{"compound": "Rh5 Si1 Zn4", "space_group": "P4/mmm, tetragonal", "method": "r2SCAN", "heat of formation [eV/atom]": -0.57}
{"compound": "Li2Al2Se3S", "space_group": "C2", "method": "r2SCAN", "remark": "doubtful", "harmonic average of the effective mass of holes over crystal directions [mₑ]": 0.670}